orthorhombic V3Cr2B6 [Cmmm] by a learned potential, quasi-harmonic to first order, on a structure that the potential relaxed and DFT didn't => thermal expansion coefficient along the c axis at 300 K from a machine-learned potential 8.0 10⁻⁶/K
monoclinic Ca2W3O8 [Cm] by AMSET without the carriers' screening of phonons (r²SCAN's bands fitted to HSE06's, with spin-orbit coupling) => fraction of electron scattering due to polar phonons in the pure crystal at 600 K 91 %, AMSET n-type PF_best/PF_worst at 600 K and the optimal doping for the best axis 33.5, n-type PF_max at 600 K (AMSET, best axis) 8.5 μW/(cm K²), electrical conductivity at an electron concentration of 10¹⁹ cm⁻³ and 600 K (AMSET) 2 S/cm, electron mobility at n = 10¹⁹ cm⁻³ and 600 K (AMSET) 1 cm²/Vs
monoclinic Fe2Pd5 [C2/c] by r²SCAN, with independent particles => imaginary part of the film's refractive index at 248 nm 2.23, film refractive index at 248 nm 1.27
orthorhombic KGaSb4 [Pnma] by r²SCAN => κ_L along a at 300 K (BTE, r2SCAN) 0.64 W/(m·K), b-axis lattice thermal conductivity at 300 K from the Boltzmann transport equation with r2SCAN 2.97 W/(m·K), c-axis lattice thermal conductivity at 300 K from the Boltzmann transport equation with r2SCAN 0.66 W/(m·K), mean free path above which phonons carry half of the heat at 300 K (Boltzmann transport, r²SCAN) 16.1 nm, isotope-pure κ_ph at T = 300 K, averaged over directions (BTE, r2SCAN) 1.44 W/(m·K), proportion of heat-carrying phonon scattering due to four-phonon interactions in an r2SCAN BTE calculation at 300 K 12.9 %